When RbKMoS4 in P21/m is calculated with r2SCAN+rVV10, the EFG tensor eigenvalue V_zz for Rb is 1.07 ×10²¹ V/m², the Rb quadrupolar asymmetry parameter η_Q is 0.66, the Rb quadrupolar coupling magnitude is 3.45 MHz, the highest nuclear quadrupole resonance frequency of rubidium is 1.85 MHz, the EFG tensor eigenvalue V_zz for K is -1.28 ×10²¹ V/m² and the K quadrupolar asymmetry parameter η_Q is 0.98.
When tetragonal BaMgZn3 in P4_2/mmc, tetragonal is calculated with r2SCAN, the ε′(633 nm) is -6.8 and the imaginary permittivity ε″ at 633 nm is 19.
We ran r2SCAN on orthorhombic Cm2PN4 in Pnma, orthorhombic and found that its Cm 6d PDOS per atom integrated over occupied states is 1.4, its centroid of the occupied Cm 6d PDOS (E_F = 0) is -3.31 eV, its Cm 5f PDOS per atom integrated over occupied states is 7.1, its centroid of the occupied Cm 5f PDOS (E_F = 0) is -2.22 eV, its number of electrons in occupied 3p states per P atom is 1.1 and its occupied P 3p band center relative to the Fermi level is -5.29 eV.
We ran r2SCAN on CaNi3Si2 in C2/m and found that its ε′(633 nm) is -7.9 and its imaginary permittivity ε″ at 633 nm is 13.
When Tl3Sc2VSe6 in C2/m is calculated with r2SCAN+rVV10, the average atomic basin volume of thallium from Bader analysis is 28.2 Å³, the average atomic basin volume of scandium from Bader analysis is 10.8 Å³, the average atomic basin volume of vanadium from Bader analysis is 11.2 Å³ and the average atomic basin volume of selenium from Bader analysis is 30.1 Å³.
We ran r2SCAN+rVV10 shifted to the HSE06 gap on tetragonal K2CaYbSb2 in P-4m2, tetragonal and found that its refractive index perpendicular to the c axis at 589 nm is 2.63 and its refractive index along the c axis at 589 nm is 2.47.
We ran r2SCAN on cubic Sr2NiTeO6 in Fm-3m, cubic and found that its mean local plus induced spin moment per Ni atom is 1.95 Bohr magnetons.
When hexagonal YMgAl in P6_3/mmc, hexagonal is calculated with r2SCAN, the calculated bandgap is 0.00 eV.
We ran r2SCAN+rVV10 shifted to the HSE06 gap on hexagonal BaTe in P6_3/mmc, hexagonal and found that its calculated onset energy in excess of the band gap E_g is 0.35 eV, its energy at which direct absorption first reaches 10 per micrometre is 2.97 eV, its α_dir(589 nm) is 0.00 per μm and its ideal solar cell efficiency for a 0.5 μm thick absorber with direct absorption only is 7.3 %.
When cubic KLi3Ca4Cl12 in Im-3, cubic is calculated with r2SCAN + SOC, the energy separation between the VBM and the split-off band is 0.020 eV, the VB spin splitting is 0.00 meV, the valence-band spin-splitting coefficient α is 0.00 eV Å, the spin-orbit-induced spin splitting in the conduction band is 0.00 meV and the conduction band spin splitting parameter α_c is 0.00 eV Å.
We ran r2SCAN+U on monoclinic AgCdPuO5 in C2/c, monoclinic and found that its calculated bandgap is 0.95 eV.
We ran r2SCAN+U+rVV10 on trigonal CaMnSnBr6 in P-31c, trigonal and found that its energy above hull (E_hull) is 37 meV/atom, its calculated density is 4.14 g/cm3 and its formation enthalpy with spin-orbit coupling is -1.419 eV atom⁻¹.
When tetragonal Rh4Zn3As in P4/mmm, tetragonal is calculated with r2SCAN, the first-neighbor distance r(Rh–As) is 2.56 Å and the first-neighbor distance r(Rh–Zn) is 2.56 Å.
When tetragonal BaIrZn2Al in P4/mmm, tetragonal is calculated with r2SCAN, the first-neighbor distance r(Ir–Al) is 2.36 Å, the first-neighbor distance r(Ir–Zn) is 2.47 Å and the first-neighbor distance r(Ba–Zn) is 3.42 Å.
We ran r2SCAN on Ba5Al5Ge in P-6m2 and found that its closest Al–Al contact distance is 2.70 Å, its first-neighbor distance r(Ba–Al) is 3.46 Å, its first-neighbor distance r(Ba–Ge) is 3.46 Å and its closest Ba–Ba contact distance is 3.72 Å.
When orthorhombic Na2PuCl5 in Cmcm, orthorhombic is calculated with r2SCAN+U, the number of electrons in occupied 6d states per Pu atom is 1.7, the number of electrons in occupied 5f states per Pu atom is 5.2, the plutonium 5f band centre (filled states only, valence band top at zero) is -0.68 eV, the number of electrons in occupied 3p states per Cl atom is 5.5 and the chlorine 3p band centre (filled states only, valence band top at zero) is -2.70 eV.
When rhombohedral Ca2BN2Br in R-3m, rhombohedral is calculated with r2SCAN, the electron effective mass in the ab plane is 0.40 m_0 and the m_e* along c is 0.51 m_0.
We ran r2SCAN on trigonal AlGeO3 in P-31m, trigonal and found that its bulk modulus divided by modulus of rigidity is 1.89, its longitudinal elastic wave velocity (v_l) is 7.69 km s⁻¹, its transverse sound velocity is 4.28 km s⁻¹, its average speed of sound is 4.77 km s⁻¹, its T_D is 626 K and its minimum lattice thermal conductivity κ_min is 1.8 W m-1 K-1.
We ran r2SCAN on tetragonal FeNi3Al4 in P4/mmm, tetragonal and found that its color coordinate L* is 73, its a* value is 4, its color parameter b* is 4 and its CIE 1976 a,b chroma is 6.
When Ti3Mn4P4 in Immm is calculated with r2SCAN, the mean local plus induced spin moment per Mn atom is 2.01 Bohr magnetons.
When CsRb(IO3)2 in Pm is calculated with r2SCAN, the average atomic basin volume of cesium from Bader analysis is 33.2 Å³, the average atomic basin volume of rubidium from Bader analysis is 27.0 Å³, the average atomic basin volume of iodine from Bader analysis is 16.6 Å³ and the average atomic basin volume of oxygen from Bader analysis is 17.3 Å³.
We ran r2SCAN+rVV10 on BaGa4Se7 in Pmn21 and found that its number of electrons in occupied 5p states per Ba atom is 6.0, its barium 5p band centre (filled states only, valence band top at zero) is -12.93 eV, its number of electrons in occupied 4s states per Ga atom is 1.0, its gallium 4s band centre (filled states only, valence band top at zero) is -7.07 eV, its number of electrons in occupied 4p states per Ga atom is 1.7 and its number of electrons in occupied 4p states per Se atom is 4.6.
We ran r2SCAN on tetragonal Sc3MgCu2 in P4/mmm, tetragonal and found that its ε′(633 nm) is -5.5 and its imaginary permittivity ε″ at 633 nm is 12.
We ran r2SCAN on trigonal Mg3Ag2Zn2P4 in P-3m1, trigonal (remark: elastically unstable) and found that its calculated density is 4.55 g/cm3.
We ran r2SCAN+rVV10 on CsYIn2Br6 in R3 and found that its first-neighbor distance r(Y–Br) is 2.78 Å, its first-neighbor distance r(In–Br) is 3.14 Å and its first-neighbor distance r(Cs–Br) is 3.44 Å.
When DyMn12 in I-4m2 is calculated with r2SCAN, the maximum atomic-sphere spin moment excluding 4f moments is 3.78 Bohr magnetons and the ΔE (lowest non-altermagnetic order minus lowest altermagnetic order) is -20 meV per magnetic atom.
We ran r2SCAN on orthorhombic NiRhZn3 in Cmcm, orthorhombic and found that its first-neighbor distance r(Ni–Zn) is 2.52 Å and its first-neighbor distance r(Rh–Zn) is 2.52 Å.
When monoclinic C3H3BrN2 in P2_1/c, monoclinic is calculated with r2SCAN+rVV10, the formation energy is -0.01 eV atom⁻¹.
We ran r2SCAN on monoclinic Ca2AlRhO6 in C2/m, monoclinic and found that its V/N is 10.7 Å³/atom.
When tetragonal BaMg2Ag2 in I4/mmm, tetragonal is calculated with r2SCAN, the ε′(633 nm) is -12 and the imaginary permittivity ε″ at 633 nm is 10.
When LiNbO3-type MgTiO3 is calculated with r2SCAN, the mean Bader effective charge Q_B of Mg is 1.76 e, the mean Bader effective charge Q_B of Ti is 2.32 e and the mean Bader effective charge Q_B of O is -1.36 e.
We ran r2SCAN on trigonal PdCuSn2 in P-3m1, trigonal and found that its EFG tensor eigenvalue V_zz for Pd is -6.79 ×10²¹ V/m², its Pd quadrupolar asymmetry parameter η_Q is 0.00, its Pd quadrupolar coupling magnitude is 108 MHz, its highest nuclear quadrupole resonance frequency of palladium is 32.5 MHz, its EFG tensor eigenvalue V_zz for Cu is -4.84 ×10²¹ V/m² and its Cu quadrupolar asymmetry parameter η_Q is 0.00.